| Crystal | Space group | Case | Theory | Remark | Surface energy σ [J/m^2] | experimental value |
|---|---|---|---|---|---|---|
| Zn3SSe2 | Cmc21 | (100) surface, 11.7 Å film | PET-OMAD-S+D3(BJ) (machine-learned potential) | - | 0.64 | - |
| NaNbSeS | #187 | (11-20)-oriented surface, 3.4 Å slab | DFT-LDA | - | 1.12 | - |
| Ta2W2TiC5 | #139 | (1 1 0)-oriented surface, 8.8 Å slab | PET-MAD-S 1.6 (machine-learned potential) | - | 1.12 | - |
| Nb2CN | #156 | (11-20)-oriented surface, 6.6 Å slab | DFT (PBE) | - | 1.44 | - |
| zinc-blende GaSb | F-43m | (110) surface, 6.5 Å film | PET-MAD-S 1.6 (machine-learned potential) | - | 0.59 | - |
| NiFe | C2 | (100) surface, 4.0 Å film | r2SCAN meta-GGA | doubtful: it includes the strain energy of another functional's geometry | 2.14 | - |
| MoP4 | C2/c | (001) surface, 11.0 Å film | MACE-MPA-0 (machine-learned potential) | - | 0.93 | - |
| ReCoSi2 | #4 | (0 0 1)-oriented surface, 14.0 Å slab | MACE-MPA-0 (machine-learned potential) | - | 2.50 | - |
| WGeSn | #12 | (1 0 0)-oriented surface, 13.0 Å slab | DFT (PBEsol) | - | 1.29 | - |
| CoFe | #187 | (11-20)-oriented surface, 6.1 Å slab | PET-OMat-S (machine-learned potential) | - | 2.32 | - |
| TiIrSi2 | #11 | (0 0 1)-oriented surface, 6.0 Å slab | DFT (PBEsol) | - | 2.20 | - |
| MoAlB MAB phase | Cmcm | (001) surface, 4.6 Å film | DFT (PBEsol) | - | 3.02 | - |
| ordered TiGe0.5Si1.5 | #5 | (1 0 0)-oriented surface, 4.2 Å slab | PET-OMat-S (machine-learned potential) | - | 1.41 | - |
| cotunnite-type CaF2 | - | (0 0 1)-oriented surface, 10.4 Å slab | DFT (PBEsol) | - | 0.53 | CaF2 (Fm-3m): surface energy = 0.45 J/m² (experimental) |
| AuFeTe2 | #164 | (10-10)-oriented surface, 3.6 Å slab | PET-OMat-S (machine-learned potential) | - | 0.27 | - |
| B2 ScRu | - | (1 1 0)-oriented surface, 9.1 Å slab | PW91 | doubtful: it includes the strain energy of another functional's geometry | 1.84 | - |
| rhombohedral Bi | #166 | (10-11)-oriented surface, 15.1 Å slab | BLYP | doubtful: it includes the strain energy of another functional's geometry | 0.06 | Bi (phase not stated): mean surface energy = 0.55 J/m² (523 K) |
| cuprite Cu2O | - | (1 1 1)-oriented surface, 7.3 Å slab | WC | doubtful: it includes the strain energy of another functional's geometry | 1.22 | - |
| geversite (PtSb2) | - | (0 0 1)-oriented surface, 9.8 Å slab | DFT (PBE) | - | 0.70 | - |
| Na2PdAs2 | #63 | (1 0 0)-oriented surface, 9.0 Å slab | DFT (PBEsol) | doubtful: it includes the strain energy of another functional's geometry | 0.44 | - |
| MgCd2Zn2Te5 | R3m | (11-20) surface, 6.7 Å film | r2SCAN meta-GGA | - | 0.31 | - |
| ZnAuGe2 | Pmn21 | (010) surface, 13.0 Å film | DFT-LDA | doubtful: it includes the strain energy of another functional's geometry | 0.66 | - |
| L11 NiCu | - | (10-10)-oriented surface, 3.6 Å slab | MACE-MPA-0 (machine-learned potential) | - | 1.83 | - |
| WC-type VN | - | (11-20)-oriented surface, 8.2 Å slab | DFT (PBEsol) | doubtful: it includes the strain energy of another functional's geometry | 3.56 | - |